Calculated properties

r2SCAN run on Co2Pt2NiAl in C2/m, (010) facet, 5.5 Å film finished: work function = 4.83 eV
PBEsol run on ZrGa2 in Cmmm, (010) facet, 12.8 Å film finished: work function = 3.98 eV
rev-vdW-DF2 run on CoPtSe4 in C2/m, sheet, 2 layers finished: work function = 5.58 eV
HSE06 run on BaCaZn in P4/nmm, (110) facet, 5.4 Å film finished: work function = 2.58 eV
r2SCAN run on MgZrRuRh in F-43m, (110) facet, 8.9 Å film finished: work function = 4.25 eV
LDA run on PdNi3 in R-3m, (11-20) facet, 7.7 Å film finished: work function = 4.63 eV
rev-vdW-DF2 run on Ir2Ni, (001) film, about 12 Å thick ({110} on the underlying cubic axes), with Cu for the outermost Ir finished: work function = 4.58 eV
r2SCAN run on Zr2TiCu in P4/mmm, (110) facet, 10.8 Å film finished: work function = 3.86 eV
vdW-DF-C09 run on Ta2W3S10 in Cm, sheet, 2 layers finished: work function = 5.99 eV
PBEsol run on YNi2B2C in I4/mmm, (100) facet, 3.5 Å film finished: work function = 4.40 eV
r2SCAN run on ordered BiOBr0.5I0.5, neutral V_Bi center (site 1 of 2) in a sheet, 24-atom cell (remark: doubtful) finished: work function = 7.61 eV
PBEsol run on Ca2Pd2Bi in C2/c, (100) facet, 14.6 Å film finished: work function = 2.98 eV
HSE06 run on La4SnSe3 in I4/mmm, (100) facet, 6.1 Å film finished: work function = 2.88 eV
rVV10 run on Ta2MoS5Se in Cm, sheet, 2 layers (remark: doubtful) finished: work function = 5.94 eV
HSE06 run on MgLa3Pt2AuIn2 in Amm2, (010) facet, 13.2 Å film finished: work function = 2.71 eV
r2SCAN+SOC run on YPt3As in I4mm, (100) facet, 8.0 Å film finished: work function = 4.01 eV
MS-B86bl run on TiMnRuAl in F-43m, (110) surface, 4.2 Å film (remark: doubtful) finished: work function = 4.34 eV
r2SCAN run on Ag3SF2 in Immm, (010) surface, 9.8 Å film finished: work function = 5.31 eV
PBEsol+D3(BJ) run on Sb2STe2, Bi_Te center (site 1 of 4) in a sheet, 1 in 8 finished: work function = 4.89 eV
PBEsol run on Mg3Y3IrZn2 in P-62m, (10-10) facet, 18.5 Å film finished: work function = 3.09 eV
HSE06 run on Sn2AsTe in R3m, (11-20) facet, 4.1 Å film finished: work function = 4.75 eV
PBEsol run on Y2HfGa2 in P4/mbm, (100) facet, 14.5 Å film finished: work function = 3.21 eV
r2SCAN run on Hf2AlN in R-3m, (11-20) facet, 7.9 Å film finished: work function = 3.43 eV
HSE06 run on SrRhAuGa2 in P4/nmm, (110) facet, 4.4 Å film finished: work function = 3.83 eV